Calculated properties

Ni2CoCl6 [C2/m]; r2SCAN+U+rVV10 shifted to the HSE06 gap; refractive index n (λ → ∞): 1.91; ε_inf: 3.65; real part of the complex refractive index at 589 nm: 1.95; long-wavelength birefringence: 0.069; optical birefringence at 589 nm: 0.076; Abbe's number: 31
TiVGeC [P6̄m2, hexagonal]; r2SCAN; D(EF): 0.49 per eV per atom